r2SCAN predicts that RhIn2 (101) (I4/mcm) (slab thickness = 6.4 Å) (remark: doubtful: the cells may differ in a second way, such as a distortion that only some of them made, so their differences needn't come from the stated change) has a density of states within about 0.2 eV of the Fermi level of 0.534 states/eV per atom.
HSE06 predicts that a neutral Se vacancy (next to 2 Sn and 1 Ti) in a sheet of TiSnS3Se (36-atom cell) (remark: doubtful) has an ionization potential of 6.25 eV.
r2SCAN+D3(BJ) gives IrNiSe4 (C2/m) a density of states within about 0.4 eV of the Fermi level of 0.411 states/eV per atom.
MACE-MPA-0 (machine-learned potential) predicts that Ir substituting for Sn in Cu2ZnSnSe4 (I-42m) (1 in 4) has a substitution energy of 2.03 eV.
MACE-MPA-0 (machine-learned potential) predicts that a neutral missing Cu atom in YbCuSb (P63/mmc) (24-atom simulation cell, with respect to the elemental phases) has a formation energy of 0.35 eV.
r2SCAN gives the (100) surface of SrPdAl3 (I4mm) (8.7 Å film) a work function of 3.75 eV.
PBEsol+DMFT predicts that MnSn2 (I4/mcm) has a largest lasting moment of a d shell in the paramagnet of 3.002 μB and a largest instantaneous moment of a d shell of 3.287 μB.
HSE06 predicts that the (101) surface of Rh3BSn (P4/mbm) (10.2 Å film) has a density of states within about 0.2 eV of the Fermi level of 0.263 states/eV per atom.